First-principles data

Compound & Space group & Case & Theory & Remark & Misfit volume per B solute atom with respect to the pure host [Å³] \\
\hline
Ge & Fd-3m & ordered alloy with B on 1 of 16 Ge sites, neutral Ge15B cell of symmetry F-43m & r2SCAN meta-GGA & good to about 1 Å³ & -21.5 \\